According to r2SCAN meta-GGA, asymmetric high-angle Σ27 GB in fcc Ir (35.4°) with (1 -4 1) and (-11 -4 5) terminating planes and interstitial C (site ranked 2 of 148 from the most stable by a learned potential, 1.06 solute atoms per nm²) (remark: not checked against measurements) has a segregation energy E_seg, referenced to the lowest-energy site in bulk Ir (negative means segregation is favorable) of -2.52 eV.
According to PBE0-D3(BJ)//ωB97X-D3(BJ), the product complex of the gas-phase protolysis MoO2(acac)2 + HI → MoO2(acac)I + Hacac (singlet; Hacac: acetylacetone (enol), acac: acetylacetonate) (remark: not checked against measurements) has a relative enthalpy ΔH at 298 K (isolated reactants taken as zero) of -53.8 kJ/mol.
At the ωB97X-D3(BJ) level, an intermediate of the gas-phase silylation Rh(Me-amd)(CO)2 + Si2H6 → Rh(SiH3)(CO)2 + SiH3N(C(CH3)(NCH3))(CH3) (singlet, whose only reacting bonds are the old Rh-N and the new Rh-Si; Me-amd: N,N'-dimethylacetamidinate) shows a relative entropy at 298 K and 1 bar (vs. separated reactants) of -162.0 J/(mol K), a bond length d_Rh–Si of the additional bond between the two reacting species of 2.34 Å, a Mayer bond order (MBO) of the additional Rh–Si bond linking the reactants of 0.83 and a Hirshfeld group charge Q of the atoms originating from the first reactant of 0.24 e.
According to HSE06 hybrid DFT, an O vacancy with added H near the interface of Al2O3 on GaN(0001) (1.1 Å into the amorphous Al2O3 from interface 2, the N face, (000-1), of GaN against Al2O3) (remark: one site in one model; the passivant doesn't stay bonded at the defect; its depth differs with its charge) has a net spin magnetic moment in charge state +2 of 1 Bohr magnetons, a shortest bond distance from the H atom, to a neighbouring O, charge state +2 of 1.064 Å, an IAO charge of the H atom, charge state +2 of 0.39 e and a largest local magnetic moment by Hirshfeld analysis, on Al, charge state +2 of 0.33 Bohr magnetons.
According to r2SCAN meta-GGA, an O atom (bonded to 3 In; 3.61 Å from the defect) at interstitial H (charge +1; as a hydroxyl; nearest metals Zn at 2.3 Å, In at 2.6 Å, In at 2.7 Å, In at 2.8 Å and In at 3.0 Å) in amorphous InZnO_x (In/Zn = 2/1) (remark: not checked against measurements; a learned potential made the glass; without the cell's charged background, about 0.2 eV higher per unit of positive charge; with the core hole its sign may differ) has a ΔEB(O 1s, initial state) with respect to the pristine-film O average of 0.21 eV and an initial-state O 1s core-level shift (CLS) from the same atom's binding energy in the pristine structure of 0.13 eV.
According to r2SCAN meta-GGA, an O atom (bonded to 3 In and 1 Zn; 2.38 Å from the defect) at interstitial H (charge -1; as a hydroxyl; nearest metals Zn at 2.6 Å, Zn at 2.6 Å, In at 2.6 Å, In at 2.6 Å and Ga at 2.7 Å) in amorphous indium gallium zinc oxide with an atomic ratio of In:Ga:Zn = 5:1:3 (remark: such values missed their lab check; a learned potential made the glass; metals trap two of the electrons, and in HSE06 such forms are almost never as stable as charge +1; includes a lasting rearrangement of the glass) has a nuclear quadrupole coupling constant C_Q of ¹⁷O of -2.09 MHz and an EFG asymmetry parameter η of 0.80.
According to r2SCAN meta-GGA, wurtzite Zn0.67Mg0.33O:Li (8.33% of cation sites) with compensating O vacancies (4.17% of O sites) (stress-free, one quasi-random Zn28Mg16Li4O46 cell, uniform polarization reversal through the layered hexagonal structure) (remark: the same calculation in r2SCAN+rVV10 missed its lab check; real films switch at far lower fields) has an Ec,int from the path's maximum slope, forward direction of 11.3 MV/cm and a theoretical intrinsic coercivity from the steepest slope of the polarization-reversal path, backward of 9.5 MV/cm.
At the r²SCAN on r²SCAN+rVV10 geometries level, a surface Ta atom (bonded to 10 Ta, and to 3 C and Ru of the adsorbate; 0.1 Å above the adsorbate-free surface's top heavy atom) beside reacted Ru(EtCp)2 (split into C14H17Ru (on Ta) and H (on Ta)) on pristine Ta(110) (coverage 0.81 per nm²) (remark: other products may be lower) shows a ground-state Bader charge of Ta of 0.60 e and a Ta Bader charge (core-hole state, incl. hole charge) of -0.11 e.
According to HSE06 hybrid DFT, B replacing Ga in monoclinic GaAl7N8 in Cm (an ordered alloy) (remark: the host's gap may be too narrow) has a (+/0) CTL above the VBM of 0.49 eV and a (+/0) CTL below the CBM of 4.74 eV.
According to r2SCAN meta-GGA, the 24 In atoms in amorphous InZnO_x (In/Zn = 1/2) (defect-free, quenched sample 3) (remark: not checked against measurements; a learned potential made the glass) has an average initial-state In 1s binding energy shift of the 9 atoms coordinated by 5 O, relative to the average over all In atoms of 0.11 eV and an average initial-state In 1s binding energy shift of the 14 atoms coordinated by 6 O, relative to the average over all In atoms of -0.09 eV.
According to rev-vdW-DF2, the band of the antisymmetric Ge-H stretch of GeH3 bonded to Ge (2 modes per cell) at the reacting site after the step Ge2H6(g) → GeH3* + GeH3* (at two bonded surface atoms (bare Ge and bare Ge)) on Si(110) covered with hydrogen except at the reacting site (1.3 nm² cell) (remark: not checked against measurements; the product may have lower forms) has an infrared intensity per cell for polarization perpendicular to the surface of 1.1 km/mol.
According to HSE06 on r²SCAN geometries, an O atom (bonded to 3 Ga; 3.26 Å from the defect) at an O vacancy (charge 0; the missing O was bonded to 2 In, 1 Ga and 1 Zn; nearest metals Zn at 1.4 Å, In at 1.8 Å, In at 2.3 Å, Ga at 2.7 Å and Ga at 3.8 Å) in amorphous indium gallium zinc oxide with an atomic ratio of In:Ga:Zn = 2:3:1 (remark: such values missed their lab check; a learned potential made the glass) has a nuclear quadrupole coupling constant C_Q of ¹⁷O of 5.81 MHz.
At the r²SCAN+rVV10 level, a single Mg adatom at an A step (with a square microfacet) of Hf(0001) (remark: this method missed its lab check on metal adatoms; the program warned about an electronic state; the slab's magnetism may be an artefact) shows an adsorption energy at the step foot, relative to the free atom (negative = bound) of -2.548 eV.
At the HISS level, F replacing O in θ-aluminum oxide (on the O site with 3 Al neighbours at a mean 1.79 Å, net spin 1 μB at charge 0 and 0 μB at charge -1, in a metastable form at charge -1) (remark: one charge is never the lowest (negative U); such values missed their lab check) shows a vertical photoionization energy for electron emission from charge state -1 of 3.19 eV and a vertical emission energy for radiative hole capture at charge state -1 of 4.64 eV.
According to r²SCAN+rVV10, a free-standing (100) film of 6 cation layers cut from polar orthorhombic (Pca21) HfO2 (polar axis c, 1×2 cell, bare, doped with 2 Dy for Hf and 1 O vacancy per 51 Å² cell, dopants in the outermost cation layer) (remark: not checked against measurements; the doped film is only metastable) has a doping energy per Dy atom, bixbyite Dy2O3 source and m-HfO2 sink of 0.078 eV per Dy and a change in vacuum-level discontinuity on dopant incorporation (surface near the dopants minus remote surface) of -1.06 eV.
At the r2SCAN meta-GGA level, a Cl–Cl defect pair (Cl_O–Cl_O) in cubic copper(I) oxide in Pn-3m (in its lowest form at each charge) (remark: not checked against measurements) shows a V_rel (q = 0) of -9.4 Å³, a lower bound over defect orientations of the formation energy change per unit tensile biaxial strain in the (001) plane, defect charge 0 of 10 meV/%, a max. slope of formation energy vs. (001) biaxial tensile strain across orientational variants of the defect, charge 0 of 31 meV/%, a minimum ∂E_form/∂ε over orientations, uniaxial tension along [110] with lateral relaxation, charge state 0 of -45 meV/% and a strain derivative of the defect formation energy for uniaxial stress along [110] (tensile strain positive), charge state 0, maximum over defect orientations of 58 meV/%.